First-principles data

Within r2SCAN, Pt3In2Si (Cmcm) is found to have an electrons per atom (filled shells, Pt 5d) of 9.0, a band centre from the Fermi level (filled shells, Pt 5d) of -3.91 eV, an electrons per atom (filled shells, In 5s) of 1.2, a band centre from the Fermi level (filled shells, In 5s) of -5.95 eV, an electrons per atom (filled shells, In 5p) of 1.9 and a band centre from the Fermi level (filled shells, In 5p) of -4.04 eV.
Within HSE06, Sr2PtAs3 (Fmmm, No. 69) is found to have a computed band gap of 0.0 eV.
Ag2Sc2HfS6 (P-31m, No. 162) was studied in r2SCAN, where its quadrupole coupling size (S) equals 5.35 MHz and its highest NQR line (S) equals 2.75 MHz.
Within r2SCAN, MgRhGe2 (Cmcm, No. 63) is found to have an absorption of a small sphere in water (400 to 700 nm) of 14 μm²/μm³ and an absorption of a small sphere in water (700 to 1350 nm) of 5.1 μm²/μm³.
Within r2SCAN, Sr2Au3Al4Sn (P-4m2, No. 115) is found to have a nearest neighbours (Au–Al) of 2.52 Å, a nearest neighbours (Al–Sn) of 2.75 Å and a nearest neighbours (Sr–Al) of 3.39 Å.
C12H36Br8N6O2Pd3 (P-1) was studied in r2SCAN+rVV10, where its electron mass (along a) equals 1.3 m_e and its electron mass (at 9° from [01−1]) equals 16 m_e.
Within r2SCAN+rVV10 shifted to the HSE06 gap, C11H11CuNO7 (P-1, No. 2) is found to have a refractive index at 589 nm (nearly perpendicular to the bc plane) of 1.56, a refractive index at 589 nm (at 46° from b) of 1.87 and a refractive index at 589 nm (at 29° from c) of 2.08.
Within r2SCAN, lithium tantalate (LiTaO3) (P2_13, No. 198) is found to have a field gradient Vzz (Li) of 0.04 ×10²¹ V/m², a field gradient's asymmetry (Li) of 0.00, a quadrupole coupling size (Li) of 0.038 MHz, a highest NQR line (Li) of 0.019 MHz, a field gradient Vzz (Ta) of -22.1 ×10²¹ V/m² and a field gradient's asymmetry (Ta) of 0.00.
YCrCl6 (C2, No. 5) was studied in HSE06, where its sizes of the largest moments within atomic spheres (Cr) equals 2.77 μB.
Ra(OH)Br (Pnma, No. 62) was studied in r2SCAN, where its nearest neighbours (O–H) equals 0.96 Å, its nearest neighbours (Ra–O) equals 2.69 Å and its nearest neighbours (H–Br) equals 3.00 Å.
MgHgNiF6 (P-31c) was studied in r2SCAN+U, where its energy of formation equals -2.6 eV/atom.
Rb3DyCl6 (P2_1/c, No. 14) was studied in r2SCAN+rVV10, where its energy of formation equals -2.5 eV/atom.
Y2CuS4 (P2_1/m, No. 11) was studied in r2SCAN, where its states at the Fermi level per eV per atom of its element (Y 4d) equals 0.012, its states at the Fermi level per eV per atom of its element (Cu 3d) equals 0.077 and its states at the Fermi level per eV per atom of its element (S 3p) equals 0.099.
CuNiMnTe3 (P2_1/m, No. 11) was studied in r2SCAN+rVV10, where its electrons per atom (filled shells, Te 5s) equals 1.9, its band centre from the Fermi level (filled shells, Te 5s) equals -11.53 eV, its electrons per atom (filled shells, Te 5p) equals 4.5 and its band centre from the Fermi level (filled shells, Te 5p) equals -3.18 eV.
Sr3CaS4 (Cmmm, No. 65) was studied in HSE06, where its computed band gap equals 3.4 eV.
Ti3CSe (Cmcm, No. 63) was studied in r2SCAN, where its mean Bader basin volume (Ti) equals 10.9 Å³, its mean Bader basin volume (C) equals 13.8 Å³ and its mean Bader basin volume (Se) equals 22.6 Å³.